{"compound": "Sr-substituted anatase TiO₂ with 2 Sr on the Ti sublattice and 2 vacancies on the O sublattice per 8 f.u.", "system": "space group P-1, lowest-energy configuration sampled, fully relaxed at zero pressure, a ≤ b in the parent anatase frame", "method": "r2SCAN+rVV10", "remark": "not checked against measurements; the anatase cell is probably only metastable; the anatase cell is partly reconstructed", "cell length a [angstrom]": 3.695, "unit-cell dimension b [angstrom]": 3.913, "c [angstrom]": 10.850, "formula-unit volume [Å³]": 38.93, "greatest deviation of any interaxial angle from 90° [deg]": 5.5}